First-principles data

Compound; Symmetry; measured; Method; Cohesive energy Ec including the spin-orbit interaction [eV/atom]
C14H16N8O4Pt; P-1, #2; -; r2SCAN+rVV10; 4.79
platinum; -; cohesive energy = 564 kJ/mol (fcc, 0 K); DFT (r2SCAN); 5.15
CaPtO3; P6_322, #182; -; DFT (r2SCAN); 4.88
KLiWS4; P2_1/m, #11; -; r2SCAN+rVV10; 4.27
OsOF3; P2_12_12_1, #19; -; DFT (r2SCAN); 4.41
K2HfH6; P-62m, #189; -; DFT (r2SCAN); 2.85
CaMg2OsH8; P-3m1, #164; -; DFT (r2SCAN); 3.13
Na4WO5; P-1; -; DFT (r2SCAN); 4.78
Rb3TaF7; Cm; -; DFT (r2SCAN); 4.62
β-HfB2O5; -; -; DFT (r2SCAN); 7.11
hafnium oxide; P2_12_12, #18; HfO2 (phase not stated): cohesive energy = 7.815 eV per atom (heats of formation); DFT (r2SCAN); 7.62
Rb4OsO4; I4/m, #87; -; DFT (r2SCAN); 3.87